Computed values

Task: estimate the r2SCAN result for Be8 Bi1 Pb1 Si8 Zr9 (P3m1).
Answer: flatness of the minimum-surface-energy crystal shape 6.31, area fraction of the dominant facet family in the Wulff shape 76 % and mean surface energy of the equilibrium morphology 0.75 J/m2

Q: What does r2SCAN+rVV10 give for K1 Ru16 Sn8 Sr4 Ta6 Ti2 (I4/mmm)?
A: The flatness of the minimum-surface-energy crystal shape is 6.42 and the sphericity of the equilibrium crystal shape is 0.55.

Task: estimate the r2SCAN result for B34 Bi1 Hg1 Sc7 Zr11 (P3m1).
Answer: flatness of the minimum-surface-energy crystal shape 9.13

Task: estimate the r2SCAN result for B2 Cs1 Ta8 Te8 (P4/m).
Answer: flatness of the minimum-surface-energy crystal shape 1 and elongation of the Wulff shape 12.69